Q: What does binary-encounter-Bethe (BEB) theory on Hartree-Fock orbitals with an ωB97M-V threshold give for gaseous GaClI2 (name: chlorodiiodogallium) (remark: not checked against measurements)?
A: The total electron-impact ionization cross section at 10 eV is 0.0206 Å², the total electron-impact ionization cross section at 12 eV is 0.979 Å², the total electron-impact ionization cross section at 15 eV is 3.65 Å², the total electron-impact ionization cross section at 20 eV is 7.71 Å², the total electron-impact ionization cross section at 30 eV is 12.3 Å² and the total electron-impact ionization cross section at 50 eV is 15.2 Å².

Task: estimate the binary-encounter-Bethe (BEB) theory on Hartree-Fock orbitals with an ωB97M-V threshold result for gaseous ZnMe(iPr) (name: isopropyl(methyl)zinc) (remark: not checked against measurements).
Answer: total electron-impact ionization cross section at 10 eV 0.252 Å², total electron-impact ionization cross section at 12 eV 0.696 Å², total electron-impact ionization cross section at 15 eV 2.00 Å², total electron-impact ionization cross section at 20 eV 5.16 Å², total electron-impact ionization cross section at 30 eV 9.66 Å² and total electron-impact ionization cross section at 50 eV 13.4 Å²

Q: What does binary-encounter-Bethe (BEB) theory on Hartree-Fock orbitals with an ωB97M-V threshold give for gaseous Pd(O2CH) (name: (formato)palladium) (remark: not checked against measurements; Hartree-Fock's electronic state may differ from DFT's)?
A: The total electron-impact ionization cross section at 10 eV is 0.0191 Å², the total electron-impact ionization cross section at 12 eV is 0.185 Å², the total electron-impact ionization cross section at 15 eV is 1.09 Å², the total electron-impact ionization cross section at 20 eV is 2.98 Å², the total electron-impact ionization cross section at 30 eV is 5.97 Å² and the total electron-impact ionization cross section at 50 eV is 8.75 Å².

Task: estimate the binary-encounter-Bethe (BEB) theory on Hartree-Fock orbitals with an ωB97M-V threshold result for gaseous ZrCl3(NC4H8) (name: trichloro(pyrrolidino)zirconium) (remark: not checked against measurements; Hartree-Fock's electronic state may differ from DFT's).
Answer: total electron-impact ionization cross section at 10 eV 0.134 Å², total electron-impact ionization cross section at 12 eV 0.432 Å², total electron-impact ionization cross section at 15 eV 2.49 Å², total electron-impact ionization cross section at 20 eV 8.00 Å², total electron-impact ionization cross section at 30 eV 15.8 Å² and total electron-impact ionization cross section at 50 eV 22.4 Å²

Task: estimate the binary-encounter-Bethe (BEB) theory on Hartree-Fock orbitals with an ωB97M-V threshold result for gaseous InMe2(SMe) (name: (methanethiolato)dimethylindium) (remark: not checked against measurements).
Answer: total electron-impact ionization cross section at 10 eV 0.432 Å², total electron-impact ionization cross section at 12 eV 1.50 Å², total electron-impact ionization cross section at 15 eV 3.26 Å², total electron-impact ionization cross section at 20 eV 7.15 Å², total electron-impact ionization cross section at 30 eV 12.2 Å² and total electron-impact ionization cross section at 50 eV 16.2 Å²

Task: estimate the binary-encounter-Bethe (BEB) theory on Hartree-Fock orbitals with an ωB97M-V threshold result for gaseous ZnEtPh (name: ethyl(phenyl)zinc) (remark: not checked against measurements).
Answer: total electron-impact ionization cross section at 10 eV 0.481 Å², total electron-impact ionization cross section at 12 eV 1.58 Å², total electron-impact ionization cross section at 15 eV 3.72 Å², total electron-impact ionization cross section at 20 eV 8.09 Å², total electron-impact ionization cross section at 30 eV 14.5 Å² and total electron-impact ionization cross section at 50 eV 19.9 Å²

Q: What does binary-encounter-Bethe (BEB) theory on Hartree-Fock orbitals with an ωB97M-V threshold give for gaseous AlCl2(NHMe) (name: dichloro(methylamido)aluminium) (remark: not checked against measurements)?
A: The total electron-impact ionization cross section at 10 eV is 0.0625 Å², the total electron-impact ionization cross section at 12 eV is 0.337 Å², the total electron-impact ionization cross section at 15 eV is 1.58 Å², the total electron-impact ionization cross section at 20 eV is 4.80 Å², the total electron-impact ionization cross section at 30 eV is 9.26 Å² and the total electron-impact ionization cross section at 50 eV is 12.9 Å².

Q: What does binary-encounter-Bethe (BEB) theory on Hartree-Fock orbitals with an ωB97M-V threshold give for gaseous AlMe2(OH) (name: hydroxodimethylaluminium) (remark: not checked against measurements)?
A: The total electron-impact ionization cross section at 10 eV is 0.00602 Å², the total electron-impact ionization cross section at 12 eV is 0.296 Å², the total electron-impact ionization cross section at 15 eV is 1.10 Å², the total electron-impact ionization cross section at 20 eV is 3.59 Å², the total electron-impact ionization cross section at 30 eV is 7.05 Å² and the total electron-impact ionization cross section at 50 eV is 9.88 Å².

Q: What does binary-encounter-Bethe (BEB) theory on Hartree-Fock orbitals with an ωB97M-V threshold give for gaseous Y(NH2)3 (name: triamidoyttrium) (remark: not checked against measurements; Hartree-Fock's electronic state may differ from DFT's)?
A: The total electron-impact ionization cross section at 10 eV is 0.255 Å², the total electron-impact ionization cross section at 12 eV is 1.12 Å², the total electron-impact ionization cross section at 15 eV is 2.65 Å², the total electron-impact ionization cross section at 20 eV is 5.37 Å², the total electron-impact ionization cross section at 30 eV is 8.87 Å² and the total electron-impact ionization cross section at 50 eV is 11.9 Å².

Task: estimate the binary-encounter-Bethe (BEB) theory on Hartree-Fock orbitals with an ωB97M-V threshold result for gaseous GaMe2(OMe) (name: methoxodimethylgallium) (remark: not checked against measurements).
Answer: total electron-impact ionization cross section at 10 eV 0.0361 Å², total electron-impact ionization cross section at 12 eV 0.381 Å², total electron-impact ionization cross section at 15 eV 1.32 Å², total electron-impact ionization cross section at 20 eV 4.19 Å², total electron-impact ionization cross section at 30 eV 8.38 Å² and total electron-impact ionization cross section at 50 eV 12.1 Å²

Q: What does binary-encounter-Bethe (BEB) theory on Hartree-Fock orbitals with an ωB97M-V threshold give for gaseous HfFCl (name: chlorofluorohafnium) (remark: not checked against measurements; Hartree-Fock's electronic state may differ from DFT's)?
A: The total electron-impact ionization cross section at 10 eV is 0.557 Å², the total electron-impact ionization cross section at 12 eV is 1.09 Å², the total electron-impact ionization cross section at 15 eV is 2.13 Å², the total electron-impact ionization cross section at 20 eV is 4.01 Å², the total electron-impact ionization cross section at 30 eV is 6.41 Å² and the total electron-impact ionization cross section at 50 eV is 8.15 Å².

Task: estimate the binary-encounter-Bethe (BEB) theory on Hartree-Fock orbitals with an ωB97M-V threshold result for gaseous HfCl3(Me-amd) (name: trichloro(N,N'-dimethylacetamidinato)hafnium) (remark: not checked against measurements; Hartree-Fock's electronic state may differ from DFT's).
Answer: total electron-impact ionization cross section at 10 eV 0.201 Å², total electron-impact ionization cross section at 12 eV 0.556 Å², total electron-impact ionization cross section at 15 eV 3.02 Å², total electron-impact ionization cross section at 20 eV 8.72 Å², total electron-impact ionization cross section at 30 eV 17.1 Å² and total electron-impact ionization cross section at 50 eV 24.1 Å²

Task: estimate the binary-encounter-Bethe (BEB) theory on Hartree-Fock orbitals with an ωB97M-V threshold result for gaseous WCl5(SMe) (name: pentachloro(methanethiolato)tungsten) (remark: not checked against measurements; Hartree-Fock's electronic state may differ from DFT's).
Answer: total electron-impact ionization cross section at 10 eV 0.0764 Å², total electron-impact ionization cross section at 12 eV 0.467 Å², total electron-impact ionization cross section at 15 eV 2.86 Å², total electron-impact ionization cross section at 20 eV 8.75 Å², total electron-impact ionization cross section at 30 eV 16.9 Å² and total electron-impact ionization cross section at 50 eV 23.6 Å²

Q: What does binary-encounter-Bethe (BEB) theory on Hartree-Fock orbitals with an ωB97M-V threshold give for gaseous BCl2I (name: dichloroiodoborane) (remark: not checked against measurements)?
A: The total electron-impact ionization cross section at 10 eV is 0.0141 Å², the total electron-impact ionization cross section at 12 eV is 0.622 Å², the total electron-impact ionization cross section at 15 eV is 2.23 Å², the total electron-impact ionization cross section at 20 eV is 5.34 Å², the total electron-impact ionization cross section at 30 eV is 9.31 Å² and the total electron-impact ionization cross section at 50 eV is 12.1 Å².

Task: estimate the binary-encounter-Bethe (BEB) theory on Hartree-Fock orbitals with an ωB97M-V threshold result for gaseous [InI3]2 (name: indium triiodide dimer) (remark: not checked against measurements).
Answer: total electron-impact ionization cross section at 10 eV 0.189 Å², total electron-impact ionization cross section at 12 eV 2.95 Å², total electron-impact ionization cross section at 15 eV 9.80 Å², total electron-impact ionization cross section at 20 eV 19.1 Å², total electron-impact ionization cross section at 30 eV 29.1 Å² and total electron-impact ionization cross section at 50 eV 35.4 Å²

Task: estimate the binary-encounter-Bethe (BEB) theory on Hartree-Fock orbitals with an ωB97M-V threshold result for gaseous InCl(NMe2) (name: chloro(dimethylamido)indium) (remark: not checked against measurements).
Answer: total electron-impact ionization cross section at 10 eV 0.430 Å², total electron-impact ionization cross section at 12 eV 1.21 Å², total electron-impact ionization cross section at 15 eV 3.00 Å², total electron-impact ionization cross section at 20 eV 6.15 Å², total electron-impact ionization cross section at 30 eV 10.5 Å² and total electron-impact ionization cross section at 50 eV 14.2 Å²